Crystal, Symmetry, Case, Functional, Remark, Shear strain (engineering) at peak stress [%]
Ni3Al, "Pm-3m, cubic", "AuCu₃-type structure, shear strain on (111) in [-1-12], with all other stresses allowed to relax", DFT-PBEsol, not checked against measurements; in PBEsol an instability sets in before the peak, 28
AlN, F-43m, "in shear on (111) along [-1-12], other stresses relaxed", DFT-PBEsol, not checked against measurements; in r2SCAN an instability sets in before the peak, 35
CdS, "F-43m, cubic", pure shear stress on the (111) plane in the [11-2] direction, DFT-r2SCAN, not checked against measurements; another distortion may set in much earlier, 43.5
NaCl, "Fm-3m, cubic", pure shear stress on the (110) plane in the [1-10] direction, DFT-PBEsol, not checked against measurements; in r2SCAN an instability sets in before the peak, 21
PtSi, "Pnma, orthorhombic", "MnP-type phase, lattice parameters b < a < c, shear deformation in the (010)[100] system with relaxation of the other stresses", DFT-PBEsol, "not checked against measurements; in r2SCAN the structure is unstable, or nearly so, even before it's strained; another distortion may set in much earlier; earlier instabilities weren't tested", 29.8
Ru, P63/mmc, "in shear on (10-11) along [-12-10], other stresses relaxed", DFT-r2SCAN, not checked against measurements; in r2SCAN an instability sets in before the peak, 18.8
Ni, "Fm-3m, cubic", pure shear stress on the (111) plane in the [1-10] direction, RPBE, not checked against measurements, 14
TiAl, "P4/mmm, tetragonal", "L1₀, (110)[1-10] shear, other stresses relaxed", DFT-r2SCAN, "not checked against measurements; run without spin, though a magnetic state lies lower at the highest stress", 22.5
Ag3Sn, "Pmmn, orthorhombic", "D0a, cell axes b < c < a, (010) plane sheared toward [001], stress-free in all other components", DFT-PBEsol, not checked against measurements, 11.6
HfSi2, "Cmcm, orthorhombic", "C49 phase (c < a < b setting), (010)[001] shear, remaining stress components relaxed to zero", DFT-r2SCAN, not checked against measurements, 17.5
Pd2Al3, "P-3m1, trigonal", "Ni2Al3-type (D5₁₃), relaxed shear on (11-20) along [0001]", DFT-r2SCAN, "not checked against measurements; the indices depend on the axes' setting, which may be turned 180° about c from the usual one", 17.5